Calculated properties

Within r²SCAN+rVV10//rev-vdW-DF2, the surface step HCOOH* + I* → HCOO* + HI* on an Mo(321) slab carrying 5.4 preadsorbed I atoms per nm² (in-plane cell area 1.11 nm²) (remark: the same calculation in rev-vdW-DF2 missed its lab check on clean surfaces' barriers; the layer rearranges into a higher form than its reference, and a lower one may exist; the path's real top is probably higher; only an estimate, as no saddle converged) is found to have an activation barrier from the separately adsorbed reactants of 0.96 eV and a reverse activation barrier from the separately adsorbed products of 0.36 eV.

CpPtMe3/N2H4 thermal ALD of Pt on Pt(111) (doses: 10 Pa for 2 s then 100 Pa for 10 s, with 5 s purges) was studied in a mean-field microkinetic model on r²SCAN+rVV10//rev-vdW-DF2 (worse than guessing on published processes) (remark: this model missed its lab check; the precursor already loosens a ligand as it lands; the model has no sink for the precursor's carbon, so any that stays limits growth; no sign that the precursor is stable), where its highest temperature of the ALD window (scanned from 50 to 400 °C) equals 400 °C.

The band of the Si-O stretch of O bonded to Hf and Si (mixed with the Hf-O stretch of O bonded to Hf and Si; one mode per cell) at the reacting site before the step O-HfBr3* + H2S → O-HfBr2(SH)* + HBr (earlier: HfBr4 binds at O-H and loses Br as HBr) on α-cristobalite SiO2(101) surface with 4.9 single silanol groups per nm² (in-plane cell area of 1.6 nm²) was studied in rev-vdW-DF2, where its mean length of the stretching bonds equals 1.632 Å.

Within rev-vdW-DF2, adsorbed H2O on Ir(111) with preadsorbed PF3 at 2.9 per nm² (in-plane cell area 1.03 nm²) is found to have a net Bader charge on the adsorbate of 0.10 e, a work function change on adsorption of -0.34 eV and a highest harmonic wavenumber of the adsorbate of 3624 cm-1.

Within hybrid DFT (HSE06), the Sb(Si)–Se(Si) center in Si (charge 0, spin 1/2, about C3v symmetry, nucleus: Sb with 3 Si at 2.54 to 2.55 Å, part of the defect, 3.94 Å from the atom with the most spin) (remark: probably depends on the cell's size; rough, as it's sensitive to the k-mesh; the isotropic part lacks core polarization) is found to have a principal ¹²¹Sb hyperfine value (smallest in size) of 171 MHz, a principal ¹²¹Sb hyperfine value (middle in size) of 171 MHz and a principal ¹²¹Sb hyperfine value (largest in size) of 174 MHz.

Within rev-vdW-DF2, an ordered monolayer of C6H6O (R-OH → RO* + H*, R = phenyl, H* on a surface anion) on bare tetragonal SrTiO3(001), TiO2-ended (4.95 molecules per nm², 3 per cell) (remark: this kind of calculation missed its lab check; such tilts were far too large) is found to have a mean tilt of the tails from the surface normal of 22.7 degrees.

Within DFT (r2SCAN), O-deficient site (V_O) with added N close to the a-ZrO2/a-SiO2 interface (d_int = 0.3 Å (in a-ZrO2, from interface #1)) (remark: one site in one model; the glass itself may hold the carrier; the same calculation in HSE06 missed its lab check) is found to have a transition level above valence band of amorphous ZrO2 (+1/-1) of 0.92 eV.

Within DFT (r2SCAN), ZnTe (F-43m) with 6.25% of the Te atoms replaced by Cl (1.1×10²¹ cm⁻³) (non-SOC calculation, ordered array of charge-neutral dopants, undoped r2SCAN+rVV10 cell parameters) (remark: the same calculation in HSE06 missed its lab check; the sampled k-points may miss some valleys) is found to have a rise of the absorption edge (undoped host with as many electrons in jellium) of 0.759 eV, an optical effective mass (undoped host with as many electrons in jellium) of 0.282 m_e and a unscreened plasma energy (undoped host with as many electrons in jellium) of 2.33 eV.